DFT results

We ran harmonic transition-state theory on r2SCAN+rVV10//rev-vdW-DF2 on the loss of one Cl atom from adsorbed AlCl₃I to the Al/Sc-terminated Al₃Sc(111) surface, leaving AlCl₂I* and Cl* (remark: the same calculation in rev-vdW-DF2 missed its lab check on barriers) and found that its decadic logarithm of the forward rate coefficient in s⁻¹ at 200 °C is 10.3, its decadic logarithm of the forward rate coefficient in s⁻¹ at 300 °C is 10.7, its decadic logarithm of the forward rate coefficient in s⁻¹ at 400 °C is 10.9 and its log₁₀(k_−1/s⁻¹), reverse step, per site with θ = 1 for each reacting adsorbate, T = 300 °C is 3.5.
We ran harmonic transition-state theory on rev-vdW-DF2 on the reaction CCHCHCH(C)O* → CHCHC* + CCHO* on Ir(211) (remark: this method missed its lab check on barriers) and found that its decadic logarithm of the forward rate coefficient in s⁻¹ at 200 °C is 6.6, its decadic logarithm of the forward rate coefficient in s⁻¹ at 300 °C is 7.8, its decadic logarithm of the forward rate coefficient in s⁻¹ at 400 °C is 8.7 and its log₁₀(k_−1/s⁻¹), reverse step, per site with θ = 1 for each reacting adsorbate, T = 300 °C is 0.8.
We ran harmonic transition-state theory on rev-vdW-DF2 on the reaction Ru(C2H5)* → Ru(CH3CH)* + H* on Ru(0001) (remark: this method missed its lab check on barriers) and found that its decadic logarithm of the forward rate coefficient in s⁻¹ at 200 °C is 9.3, its decadic logarithm of the forward rate coefficient in s⁻¹ at 300 °C is 9.9, its decadic logarithm of the forward rate coefficient in s⁻¹ at 400 °C is 10.3 and its log₁₀(k_−1/s⁻¹), reverse step, per site with θ = 1 for each reacting adsorbate, T = 300 °C is 7.9.
We ran harmonic transition-state theory on r2SCAN+rVV10//rev-vdW-DF2 on the loss of one N atom from adsorbed NC(O)O to the Cu(111) surface, leaving CO$_2$* and N* (remark: the same calculation in rev-vdW-DF2 missed its lab check on barriers) and found that its decadic logarithm of the forward rate coefficient in s⁻¹ at 200 °C is 7.6, its decadic logarithm of the forward rate coefficient in s⁻¹ at 300 °C is 8.6, its decadic logarithm of the forward rate coefficient in s⁻¹ at 400 °C is 9.4 and its log₁₀(k_−1/s⁻¹), reverse step, per site with θ = 1 for each reacting adsorbate, T = 300 °C is 9.7.
We ran harmonic transition-state theory on optB88-vdW//rev-vdW-DF2 on the dissociation of SiH$_3$Cl* into SiH$_3$* and Cl* on the Si-terminated TiSi(210) surface (lattice parameters b < c < a) (remark: the same calculation in rev-vdW-DF2 missed its lab check on barriers) and found that its decadic logarithm of the forward rate coefficient in s⁻¹ at 200 °C is 12.4, its decadic logarithm of the forward rate coefficient in s⁻¹ at 300 °C is 12.5, its decadic logarithm of the forward rate coefficient in s⁻¹ at 400 °C is 12.5, its log₁₀(k_−1/s⁻¹), reverse step, per site with θ = 1 for each reacting adsorbate, T = 300 °C is 9.5 and its log10 of the reactive sticking coefficient at 300 °C is 0.0.
We ran harmonic transition-state theory on optB88-vdW//rev-vdW-DF2 on the loss of one H atom from adsorbed CH$_2$CHC to the Mo(321) surface, leaving CHCHC* and H* (remark: the same calculation in rev-vdW-DF2 missed its lab check on barriers) and found that its decadic logarithm of the forward rate coefficient in s⁻¹ at 200 °C is 7.8, its decadic logarithm of the forward rate coefficient in s⁻¹ at 300 °C is 8.8, its decadic logarithm of the forward rate coefficient in s⁻¹ at 400 °C is 9.4 and its log₁₀(k_−1/s⁻¹), reverse step, per site with θ = 1 for each reacting adsorbate, T = 300 °C is 4.1.
When the surface reaction AlH$_3$F(ads) + TiF$_3$(ads) → TiHF$_3$(ads) + AlH$_2$F(ads) on Al-terminated Al$_3$Ti(110) is calculated with harmonic transition-state theory on rev-vdW-DF2 (remark: this method missed its lab check on barriers), the log10 of the forward rate coefficient in s⁻¹ per surface site at 200 °C, for unit coverages of the reactants is 9.9, the log10 of the forward rate coefficient in s⁻¹ per surface site at 300 °C, for unit coverages of the reactants is 10.4, the log10 of the forward rate coefficient in s⁻¹ per surface site at 400 °C, for unit coverages of the reactants is 10.7 and the log₁₀(k_−1/s⁻¹), reverse step, per site with θ = 1 for each reacting adsorbate, T = 300 °C is 5.5.
We ran harmonic transition-state theory on rev-vdW-DF2 on the reaction Mo((CH3)3CNH)((CH3)3CN)(NH3)* → Mo((CH3)3CNH2)((CH3)3CN)(NH2)* on Mo/N-terminated β-Mo2N(001) (remark: this method missed its lab check on barriers; the program warned about an electronic state; further bonds break past the saddle) and found that its decadic logarithm of the forward rate coefficient in s⁻¹ at 200 °C is 1.3, its decadic logarithm of the forward rate coefficient in s⁻¹ at 300 °C is 3.3, its decadic logarithm of the forward rate coefficient in s⁻¹ at 400 °C is 4.7 and its log10 of the reverse rate coefficient in s⁻¹ at 300 °C is 4.1.
When the reaction Rh(acac)(CO)2* → Rh(CO)2* + acac* on Rh(111) precovered with 3.8 NH per nm² (1.57 nm² cell, acac: acetylacetonate) is calculated with harmonic transition-state theory on RPBE//rev-vdW-DF2 (remark: may be too fast, as any rise to the separated fragments isn't counted), the decadic logarithm of the forward rate coefficient in s⁻¹ at 200 °C is 4.2, the decadic logarithm of the forward rate coefficient in s⁻¹ at 300 °C is 6.0, the decadic logarithm of the forward rate coefficient in s⁻¹ at 400 °C is 7.2 and the log10 of the reactive sticking probability at 300 °C, assuming no blocking by the layer is -11.3.
When the surface dissociation step CH$_3$CCHC(CH$_2$)O* + * → CH$_3$CCHCCH$_2$* + O* on Al/Co-terminated CoAl(110) is calculated with harmonic transition-state theory on r2SCAN+rVV10//rev-vdW-DF2 (remark: the same calculation in rev-vdW-DF2 missed its lab check on barriers; the slab's lower magnetic state isn't used), the decadic logarithm of the forward rate coefficient in s⁻¹ at 200 °C is 7.0, the decadic logarithm of the forward rate coefficient in s⁻¹ at 300 °C is 8.1, the decadic logarithm of the forward rate coefficient in s⁻¹ at 400 °C is 8.9 and the log₁₀(k_−1/s⁻¹), reverse step, per site with θ = 1 for each reacting adsorbate, T = 300 °C is 1.4.
When NH$_3$* + O* → NH$_2$* + OH* on Ru/Si-terminated CsCl-type RuSi(110) is calculated with harmonic transition-state theory on r2SCAN+rVV10//rev-vdW-DF2 (remark: the same calculation in rev-vdW-DF2 missed its lab check on barriers), the log10 of the forward rate coefficient in s⁻¹ per surface site at 200 °C, for unit coverages of the reactants is 3.1, the log10 of the forward rate coefficient in s⁻¹ per surface site at 300 °C, for unit coverages of the reactants is 4.6, the log10 of the forward rate coefficient in s⁻¹ per surface site at 400 °C, for unit coverages of the reactants is 5.7 and the log₁₀(k_−1/s⁻¹), reverse step, per site with θ = 1 for each reacting adsorbate, T = 300 °C is 10.5.
We ran harmonic transition-state theory on r2SCAN+rVV10//rev-vdW-DF2 on the reaction SiClOH* → SiOH* + Cl* on Si-terminated tetragonal MoSi2(112) (remark: the same calculation in rev-vdW-DF2 missed its lab check on barriers) and found that its decadic logarithm of the forward rate coefficient in s⁻¹ at 200 °C is 8.8, its decadic logarithm of the forward rate coefficient in s⁻¹ at 300 °C is 9.5 and its decadic logarithm of the forward rate coefficient in s⁻¹ at 400 °C is 10.1.
When the reaction Ni(EtCp)2* + H* → Ni(EtCp)* + EtCpH* on Ni/Si-terminated NiSi(111) (EtCpH: 1-ethylcyclopentadiene) is calculated with harmonic transition-state theory on rev-vdW-DF2 (remark: this method missed its lab check on barriers; the path may rise further; only an estimate, as no saddle converged), the log10 of the forward rate coefficient in s⁻¹ per surface site at 200 °C, for unit coverages of the reactants is -6.5, the log10 of the forward rate coefficient in s⁻¹ per surface site at 300 °C, for unit coverages of the reactants is -3.1, the log10 of the forward rate coefficient in s⁻¹ per surface site at 400 °C, for unit coverages of the reactants is -0.6 and the log₁₀(k_−1/s⁻¹), reverse step, per site with θ = 1 for each reacting adsorbate, T = 300 °C is -22.0.
When the reaction Co(tmeda)Cl2* + Si* → Co(tmeda)Cl* + SiCl* on Si-terminated CoSi2(111) (tmeda: tetramethylethylenediamine) is calculated with harmonic transition-state theory on optB88-vdW//rev-vdW-DF2 (remark: the same calculation in rev-vdW-DF2 missed its lab check on barriers; only an estimate, as no saddle converged), the log10 of the forward rate coefficient in s⁻¹ per surface site at 200 °C, for unit coverages of the reactants is 7.7, the log10 of the forward rate coefficient in s⁻¹ per surface site at 300 °C, for unit coverages of the reactants is 8.2, the log10 of the forward rate coefficient in s⁻¹ per surface site at 400 °C, for unit coverages of the reactants is 8.6 and the log₁₀(k_−1/s⁻¹), reverse step, per site with θ = 1 for each reacting adsorbate, T = 300 °C is 2.3.
When CHCHCHCHCHC* → CHCHCCHCHC* + H* on C49 TiSi$_2$(021) (Si-terminated, a < c < b setting) is calculated with harmonic transition-state theory on RPBE//rev-vdW-DF2 (remark: the barrier may be far too high, as the path may not begin at the reactant's lowest pose), the decadic logarithm of the forward rate coefficient in s⁻¹ at 200 °C is 6.1, the decadic logarithm of the forward rate coefficient in s⁻¹ at 300 °C is 7.4 and the decadic logarithm of the forward rate coefficient in s⁻¹ at 400 °C is 8.3.
We ran harmonic transition-state theory on r2SCAN+rVV10//rev-vdW-DF2 on the reaction Ir(CH2CHCH2)2* → Ir(CH2CHCH2)(CH2CHCH)* + H* on Si-terminated IrSi(011) (axes b < a < c) (remark: the same calculation in rev-vdW-DF2 missed its lab check on barriers) and found that its decadic logarithm of the forward rate coefficient in s⁻¹ at 200 °C is 5.9, its decadic logarithm of the forward rate coefficient in s⁻¹ at 300 °C is 7.4, its decadic logarithm of the forward rate coefficient in s⁻¹ at 400 °C is 8.4 and its log₁₀(k_−1/s⁻¹), reverse step, per site with θ = 1 for each reacting adsorbate, T = 300 °C is 4.4.